PBEsol on rescaled r2SCAN geometries predicts that a Cl interstitial defect (Cl_i) in trinickel silicide (Pm-3m) (another low site, Cl next to 6 Ni, host Ni displaced off the lattice sites, 1.15 Å from the nearest ideal Ni site) (remark: not checked against measurements; the small cell strains the interstitial, raising its energy) has an energy above the r2SCAN ground-state configuration (Cl coordinated by 6 Ni, ZPE not included) of 0.11 eV.